Computed values

BiAgBa2 (#225) by r2SCAN+rVV10 -> rms displacement along one axis at 298 K (Ba) 0.130 Å, rms displacement along one axis at 298 K (Ag) 0.184 Å, rms displacement along one axis at 298 K (Bi) 0.122 Å